Computed values

crystal & symmetry & theory & remark & magnetization M [μ_B/atom] \\
\hline
Zr2NiGa3 intermetallic & Cm, monoclinic & r2SCAN meta-GGA & - & 0.00 \\
Sr2HfS4 (strontium hafnium sulfide) & Pbca, orthorhombic & HSE06 hybrid DFT & - & 0.00 \\
Pb3SiO5 & P21, monoclinic & r2SCAN meta-GGA & - & 0.00 \\
LiTi7Al24 intermetallic & P4/mmm, tetragonal & r2SCAN meta-GGA & - & 0.00 \\
LaSe2S & Cmcm & r2SCAN+D4 & - & 0.00 \\
CrI2Cl & C2/m, monoclinic & r2SCAN+rVV10 & the magnetic order is undecided & 0.75 \\
Ba7W16SbO48 & P1, triclinic & r2SCAN+U & - & 0.24 \\
AgS2 (silver sulfide) & Pa-3, cubic & r2SCAN meta-GGA & - & 0.00 \\